[r²SCAN+rVV10] Nb2CSe2 [R-3m]: reflectance trough wavelength = 530 nm, reflectance at the dip = 35 %
[r²SCAN] Zr-Ru-Cu compound Zr₅Ru₄Cu [P4/mmm]: reflectance trough wavelength = 460 nm, reflectance at the dip = 45 %
[r²SCAN] titanium aluminum carbide Ti₆Al₂C [Fm3̄m]: reflectance trough wavelength = 580 nm, reflectance at the dip = 47 %
[r²SCAN] Y-Pt-Au compound Y₂PtAu [Fm3̄m]: reflectance trough wavelength = 390 nm, reflectance at the dip = 28 %
[r²SCAN] TiPd2Au2 [P21/m]: reflectance trough wavelength = 630 nm, reflectance at the dip = 54 %
[r²SCAN] Ag-Au compound Ag₈Au₃ [C2/m]: reflectance trough wavelength = 410 nm, reflectance at the dip = 29 %
[r²SCAN] Ca-Zr-Pd compound CaZr₄Pd₅ [P4/mmm]: reflectance trough wavelength = 410 nm, reflectance at the dip = 29 %
[r²SCAN] ZrRhGe [P-62m]: reflectance trough wavelength = 610 nm, reflectance at the dip = 46 %
[r²SCAN+rVV10] Ba-Rh-Bi compound BaRhBi₂ [Cmcm]: reflectance trough wavelength = 410 nm, reflectance at the dip = 35 %
[r²SCAN] Zr-Zn-Sn compound Zr₃Zn₄Sn₂ [C2/m]: reflectance trough wavelength = 430 nm, reflectance at the dip = 46 %
[r²SCAN] alpha-Gd: reflectance trough wavelength = 510 nm, reflectance at the dip = 49 %
[r²SCAN] scandium molybdenum carbide Sc₅Mo₂C₇ [Cmmm]: reflectance trough wavelength = 700 nm, reflectance at the dip = 39 %
[r²SCAN] Sr-Ag-Ga compound SrAgGa₃ [Cmcm]: reflectance trough wavelength = 470 nm, reflectance at the dip = 51 %
[r²SCAN] A15 V₃Ga [Pm3̄n]: reflectance trough wavelength = 670 nm, reflectance at the dip = 54 %
[r²SCAN+rVV10] KTlAsSe₃ [Pmmn]: reflectance trough wavelength = 690 nm, reflectance at the dip = 20 %
[r²SCAN+rVV10] zinc indium antimonide Zn₂InSb₂ [I4/mmm]: reflectance trough wavelength = 540 nm, reflectance at the dip = 45 %
[r²SCAN] yttrium iridium silicide YIr₃Si₂ [Imma]: reflectance trough wavelength = 670 nm, reflectance at the dip = 44 %
[r²SCAN] Mg-Ag-Al compound Mg₂Ag₂Al [Immm]: reflectance trough wavelength = 590 nm, reflectance at the dip = 58 %
[r²SCAN] Cu-In compound Cu₅In [Cmmm]: reflectance trough wavelength = 460 nm, reflectance at the dip = 47 %
[r²SCAN] vanadium phosphide VP [Pnma]: reflectance trough wavelength = 400 nm, reflectance at the dip = 40 %
[r²SCAN] Mg-Au-Al compound Mg₂Au₄Al₃ [Cmce]: reflectance trough wavelength = 460 nm, reflectance at the dip = 58 %
[r²SCAN] MgAg4Al3 [C2/m]: reflectance trough wavelength = 660 nm, reflectance at the dip = 65 %
[r²SCAN] Ca-Sc-Pt compound Ca₂ScPt₂ [C2/c]: reflectance trough wavelength = 420 nm, reflectance at the dip = 34 %
[r²SCAN+rVV10] La₅SbSe₄ [Immm]: reflectance trough wavelength = 670 nm, reflectance at the dip = 17 %
[r²SCAN] titanium iridium boride Ti₂IrB₂ [P4/mbm]: reflectance trough wavelength = 490 nm, reflectance at the dip = 44 %
[r²SCAN] Sr-Mg-Ag-Sn compound Sr₂MgAg₄Sn₃ [P4̄m2]: reflectance trough wavelength = 400 nm, reflectance at the dip = 42 %
[r²SCAN] lanthanum yttrium copper germanide LaYCu₂Ge₂ [P3̄m1]: reflectance trough wavelength = 450 nm, reflectance at the dip = 36 %
[r²SCAN] strontium nickel gallium germanide Sr₂Ni₃GaGe₄ [P4̄m2]: reflectance trough wavelength = 420 nm, reflectance at the dip = 35 %
[r²SCAN] titanium tantalum silicide TiTa₂Si₂ [P4/mbm]: reflectance trough wavelength = 440 nm, reflectance at the dip = 43 %
[r²SCAN] CaCo2Zn [R3m]: reflectance trough wavelength = 650 nm, reflectance at the dip = 47 %
[r²SCAN] PaRuAsH [P4/nmm]: reflectance trough wavelength = 570 nm, reflectance at the dip = 46 %
[r²SCAN] V₂SiC [P6₃/mmc]: reflectance trough wavelength = 410 nm, reflectance at the dip = 41 %